[r2SCAN+rVV10] C7H9Cl4Hg2NO (1 0 0) (P-1), H2Cl-terminated, with CCl, H, C, C, N and Hg2C3H3 beneath: shift of the outer Cl atoms toward the vacuum, relative to the slab midplane = 0.27 Å
[r2SCAN+rVV10] SbN2F5 (Immm), (010) surface, ending in 2 F over N: shift of the outer F atoms toward the vacuum, relative to the slab midplane = -0.03 Å